[r2SCAN+U] Na3NpO4 (Fmmm): average Bader volume of Na = 8.1 Å3, average Bader volume of Np = 15.7 Å3, average Bader volume of O = 16.4 Å3
[DFT (r2SCAN)] Li2DyTmSe4 (P2/m): V/N = 23 Å3/atom
[hybrid DFT (HSE06)] Li2Ni(PO4)F (Pnma): calculated electronic band gap = 5.4 eV
[DFT (r2SCAN)] La2Pt4Ga3Sb (P-4m2): calculated density = 11.3 g/cm³